DFT results

cubic antiperovskite Ba3NAs, +1% axial strain in the [111] direction by DFT-r2SCAN (remark: doubtful: two programs disagree under PBEsol) => volume 31.9 Å³/atom